DFT results

Calculations on the gas-phase oxidative addition RuH2(PF3)3 + CH3CH2I → RuH2(C2H5)I(PF3)3 with PBE0-D3(BJ)//ωB97X-D3(BJ) (remark: the same calculation in ωB97M-V missed its lab check on transition metals' reaction enthalpies; a species has a lower, rearranged form) yield an enthalpy of reaction at 298 K of -54.3 kJ mol⁻¹.
With PBE0-D3(BJ)//ωB97X-D3(BJ), we obtain for the gas-phase protolysis RuO(NH2)2F2 + NH3 → RuO(NH2)3F + HF (remark: the same calculation in ωB97M-V missed its lab check on transition metals' reaction enthalpies) an enthalpy of reaction at 298 K of -3.1 kJ mol⁻¹.
With r²SCAN-D4//ωB97X-D3(BJ), we obtain for the gas-phase protolysis TaH2(CH3)Cl2 + H2 → TaH3Cl2 + CH4 (remark: the same calculation in ωB97M-V missed its lab check on transition metals' reaction enthalpies) an enthalpy of reaction at 298 K of -7.6 kJ mol⁻¹.
Calculations on the gas-phase ligand exchange B(CH3)3 + Si(CH3)3(N(CH3)2) → B(CH3)2(N(CH3)2) + Si(CH3)4 with PBE0-D3(BJ)//ωB97X-D3(BJ) (remark: not checked against measurements) yield an enthalpy of reaction at 298 K of -74.9 kJ mol⁻¹.